Computed values

We ran HSEsol on the (11-20) surface of CaZn in R-3m (6.5 Å film) and found that its calculated band gap is 0.0 eV.

We ran HSE06+D3 on OsHBr2Cl4 in C2/m and found that its calculated band gap is 1.9 eV.

When a two-dimensional (2D) nanosheet of ordered W0.4Mo0.6S1.8Se0.2 in Cm (layer count 2) is calculated with DFT (r2SCAN), the calculated band gap is 1.3 eV.

When MgCu2 in P63/mmc is calculated with r²SCAN+D3(BJ)-ATM, the calculated band gap is 0.0 eV. When MgCu2 (Fd-3m) is measured, the band gap is 0 eV (metallic, no gap).